## Sc₄PdPt₂Ga (R3̄m, no. 166), +1.5% uniaxial strain along [0001]
r²SCAN+SOC results
density of states within about 0.2 eV of the Fermi energy: 0.539 states/eV per atom
energy relative to the unstrained structure: 1.784 meV/atom
uniaxial stress (+ tensile, − compressive): 2.121 GPa